Calculated properties

With PBEsol+DMFT, we obtain for rhombohedral Zr2Co3Al [R-3m, no. 166] a maximum long-time d-shell magnetic moment in the paramagnetic phase of 0.156 Bohr magnetons, a maximum short-time (τ = 0) d-shell moment of 1.455 Bohr magnetons and a quasiparticle mass enhancement 1/Z of 1.272.